| Crystal | Symmetry | Theory | Result |
|---|---|---|---|
| Cs4GeBr6 | R-3c, rhombohedral | r²SCAN+rVV10 | energy above the ground-state hull 18 meV atom⁻¹; cohesive energy Ec 3.13 eV/atom; density 4.07 g/cm³ |
| ZnSbI | Cmcm, orthorhombic | r²SCAN+rVV10 | energy above the ground-state hull 3 meV atom⁻¹; cohesive energy Ec 2.34 eV/atom; density 5.17 g/cm³; E_form (SOC) -0.353 eV/atom |
| Al(OH)2At·2H2O | C2/c, monoclinic | r²SCAN+rVV10 | energy above the ground-state hull 0.0 meV atom⁻¹; density 3.49 g/cm³; E_form (SOC) -1.391 eV/atom |
| CdGeIrO6 | P-31c, trigonal | r2SCAN meta-GGA | energy above the ground-state hull 41 meV atom⁻¹; cohesive energy Ec 4.44 eV/atom; density 7.41 g/cm³; E_form (SOC) -1.214 eV/atom |